Computed values

* TlInF₆ (R-3, no. 148): r2SCAN+rVV10 net spin moment 0.00 μB per atom